Computed values

compound & symmetry & method & average volume per atom [Å³ per atom] \\
\hline
LuScPt$_2$In & Imm2, No. 44 & r2SCAN & 20 \\